Formula, Symmetry, Case, Theory, Remark, Result, measured
La2 S1 Te2, Cmc2₁, "Sb_Te (10-fold site), 1/12 substitution", DFT-HSE06, -, a-axis length 4.556 Å; unit-cell edge length b 17.70 Å; lattice parameter c 8.275 Å; average of the 10 shortest interatomic distances from the doping site 3.529 Å; lattice volume change on a per-atom basis 0.026 %, -
Bi1 Cs2 F6(10-10), P-3m1, 11.2 Å thick, DFT-HSE06, doubtful: it includes the strain energy of another functional's geometry, surface energy 0.12 J/m², -
I6 Li2 Te1, -, "Se_Te in a sheet, 1/7 substitution", DFT-PBEsol, -, energy of substitution 0.82 eV, -
EuCrO3, Pnma, "(001) surface, 8.0 Å film", DFT-PBEsol, not the ground state; doubtful: a label or description may not fit the structure that was computed, average nearest-neighbour interatomic distance 1.970 Å; z_max − z_min of the slab's atomic positions 7.239 Å; shortest interatomic distance 1.767 Å, -
Cu5 Pt1 Zn6, Immm, -, DFT-r2SCAN, doubtful: it relaxed to a cell whose proportions differ from the given one's by over 8%, density of states within about 0.4 eV of the Fermi energy 0.258 states/eV per atom, -
ZrNb2Si2C5, P3m1, "As substituting for C (next to 4 Nb), 1 in 20", WC, -, density of states within about 0.4 eV of the Fermi energy 0.259 states/eV per atom, -
Y3Ru2Ni, P4/mmm, "neutral Ru vacancy, 24-atom cell, from the pure elements", DFT-r2SCAN, -, formation enthalpy 0.61 eV, -
Co2 Fe2 Mn1, P-1, -, DFT-r2SCAN, -, calculated bandgap 0.00 eV, -
Sr2Pd, I4/mcm, "(101) surface, 12.7 Å film", DFT-HSE06, -, calculated bandgap 0.00 eV, -
Ta2MoS5Se, Cm, -, r2SCAN+D3(BJ), -, a-axis length 5.718 Å; unit-cell edge length b 9.878 Å; lattice parameter c 6.416 Å; theoretical density 6.687 g/cc; average nearest-neighbour interatomic distance 2.442 Å; β angle of the conventional unit cell 107.2 °, -
Ag1 S2, Cc, "Cl_S (site 3 of 4), 1/32 substitution", DFT-r2SCAN, -, net spin magnetisation per cell 1 μ_B; highest spin moment of any atom 0.249 μ_B, -
Rb2TeCl2Br4, I4/m, "(101) surface, 6.1 Å film", PET-OMAD-S (machine-learned potential), -, surface energy 0.04 J/m², -
K1 S8 V5, C2/m, "Vac_V[0] (site 2 of 3), 28-site supercell", DFT-PBEsol, -, density of states within about 0.4 eV of the Fermi energy 0.591 states/eV per atom; spin polarization near the Fermi level 4.22 %; net spin magnetisation per cell 1.929 μ_B; highest spin moment of any atom 0.725 μ_B, -
HfZrTiPdNi3As4, P1, "Si substituting for As (5-fold site), 1 in 12", DFT-HSE06, doubtful: it includes the strain energy of another functional's geometry, energy of substitution 0.77 eV, -
Ti₂AlC MAX phase, P6₃/mmc, "Al-site vanadium, 1/8 substitution", optB86b-vdW, doubtful: it includes the strain energy of another functional's geometry, energy of substitution 2.06 eV, -
GeSi11, P31m, "neutral Ge-on-Si antisite (site 2 of 5), 36-atom cell, Ge-rich", DFT-HSE06, doubtful: it includes the strain energy of another functional's geometry, formation enthalpy 0.07 eV, -
Si4 Ta3 Zr2(010), P2₁/c, 10.2 Å thick, DFT-PBEsol, -, workfunction 3.70 eV, -
Bi1 Hf1 Ti1(100), Pnma, 10.9 Å thick, DFT-PBEsol, -, density of states within about 0.2 eV of the Fermi energy 0.963 states/eV per atom, -
Al1 Pd1 Y4 Zn2, -, "thin (10-10)-oriented layer, approximately 7 Å thick, {211} in cubic notation", SG4, -, density of states within about 0.2 eV of the Fermi energy 0.902 states/eV per atom, -
Ag1 Co8 Ni1, P3m1, -, DFT-r2SCAN, -, density of states within about 0.4 eV of the Fermi energy 0.679 states/eV per atom; spin polarization near the Fermi level -61.51 %; highest spin moment of any atom 1.929 μ_B, -
YNiSi, I41md, "Co substituting for Ni, 1 in 10", DFT-r2SCAN, -, energy of substitution 0.72 eV, -
As2 Zr3(001), Pnma, 10.1 Å thick, TASK, -, density of states within about 0.2 eV of the Fermi energy 0.552 states/eV per atom, -
keatite (silicon(IV) oxide), -, "Ir_Si (site 1 of 2), 1/12 substitution", r2SCAN+rVV10, -, net spin magnetisation per cell 3 μ_B; highest spin moment of any atom 1.462 μ_B, -
ε-Cu₃Sn, Pmmn, -, rMS-RPBEl, doubtful: it includes the strain energy of another functional's geometry, enthalpy of formation -0.03 eV/atom, formation enthalpy = -0.085 eV/atom (orthorhombic Cu3Ti type)